Simulation summary

| crystal | system | theory | remark | result |
|---|---|---|---|---|
| the reaction SiH3SiH2SiH2* → SiH3SiH2* + SiH2* on Ni/Si-terminated NiSi(010) (axes b < a < c) | - | RPBE//rev-vdW-DF2 | an adsorbate has partly split; the barrier may be far too high, as the path may not begin at the reactant's lowest pose | activation energy from the adsorbed reactant 0.67 eV |
| the reaction Ru(tmm)(CO)* → Ru(tmm)* + CO* on Al/Ru-terminated RuAl(110) | tmm: trimethylenemethane | optB88-vdW//rev-vdW-DF2 | the same calculation in rev-vdW-DF2 missed its lab check | activation energy from the adsorbed reactant 0.26 eV |
| reaction Co(iPr-dad)2* → Co(CH3CH(CH3)NCHCNCH(CH3)CH3)(iPr-dad)* + H* on Co/Si-terminated CoSi(100) precovered with 2.6 CH3 per nm² | 1.56 nm² cell, iPr-dad: 1,4-diisopropyl-1,4-diazabutadiene | RPBE//rev-vdW-DF2 | the program warned about an electronic state; the reactant is unbound in this method, so this means little | activation energy from the adsorbed reactant 0.57 eV |
| the reaction Cu(hfac)(cod)* → Cu(hfac)* + cod* on Al-terminated θ-CuAl2(001) precovered with 1.6 hfac per nm² | 1.83 nm² cell, cod: 1,5-cyclooctadiene, hfac: hexafluoroacetylacetonate | rev-vdW-DF2 | this method missed its lab check on clean surfaces' barriers; the surface itself rearranges; the layer rearranges into a higher form than its reference, and a lower one may exist; an adsorbed state may be short-lived; it may split as it lands; the barrier may be far too high, as the path may not begin at the reactant's lowest pose; further bonds break past the saddle | activation energy from the adsorbed reactant 1.37 eV |
| CH2CHCH2(a) → CH2CCH2(a) + H(a) on Si-terminated NiSi2(111) predosed to a coverage of 15.6 Ni atoms/nm² | cell cross-section 1.15 nm^2 | optB88-vdW//rev-vdW-DF2 | the same calculation in rev-vdW-DF2 missed its lab check on clean surfaces' barriers | activation energy from the adsorbed reactant 1.17 eV; reverse activation barrier from the separately adsorbed products 0.22 eV; difference in gas-referenced transition-state energy between the covered and clean surfaces (covered − clean) 0.01 eV |
| SiClN(CH3)2* ⟶ SiN(CH3)2* + Cl* at the Si-terminated (011) facet of RhSi (MnP structure type, lattice constants b < a < c) | - | optB88-vdW//rev-vdW-DF2 | the same calculation in rev-vdW-DF2 missed its lab check | activation energy from the adsorbed reactant 0.57 eV |
| reaction Mo(Cp)* → Mo* + (Cp)* on Si-terminated Mo5Si3(110) | - | optB88-vdW//rev-vdW-DF2 | the same calculation in rev-vdW-DF2 missed its lab check; the saddle has no imaginary mode on a rigid slab; a much lower path may exist | activation energy from the adsorbed reactant 3.00 eV |
| N2H4* decomposition to 2 NH2* on the (10-15) surface of ruthenium already carrying 1.8 cyclopentadienyl (Cp) groups per square nanometer | cell cross-section 1.69 nm^2 | RPBE//rev-vdW-DF2 | - | activation energy from the adsorbed reactant 0.19 eV; reverse activation barrier from the separately adsorbed products 2.78 eV |
| the reaction chd* → cyclo[CH2CHCHCHCHCH]* + H* on Ir(111) precovered with 2.9 CH2CHCH2 per nm² | 1.03 nm² cell, chd: 1,3-cyclohexadiene | optB88-vdW//rev-vdW-DF2 | the same calculation in rev-vdW-DF2 missed its lab check on clean surfaces' barriers; the layer rearranges into a higher form than its reference, and a lower one may exist | activation energy from the adsorbed reactant 0.75 eV; difference in gas-referenced transition-state energy between the covered and clean surfaces (covered − clean) 0.93 eV |
| the reaction HCl* → Cl* + H* on Al-terminated γ-TiAl(110) precovered with 11.0 Cl per nm² | 1.37 nm² cell | rev-vdW-DF2 | this method missed its lab check on clean surfaces' barriers; the surface itself rearranges; the layer rearranges into a lower form than its reference; the layer has a lower arrangement that the search missed; counts from the reactant's rearranged layer; the top may be too high, as its layer is in a higher form than the reactant's; may include a further rebuilding of the surface; the layer is metastable | activation energy from the adsorbed reactant 2.11 eV |
| decomposition of surface-bound CHCHCCHCH to surface-bound CHCHCCHC and hydrogen adatom on Rh(100) | - | optB88-vdW//rev-vdW-DF2 | the same calculation in rev-vdW-DF2 missed its lab check | activation energy from the adsorbed reactant 1.07 eV |
| elementary step Al(C2H5)3Cl* → Al(C2H5)3* + Cl* on the Al/Cu-terminated η2-CuAl(001) surface, with cell axes ordered b < c < a | - | rev-vdW-DF2 | this method missed its lab check; only an estimate, as no saddle converged | activation energy from the adsorbed reactant 0.78 eV |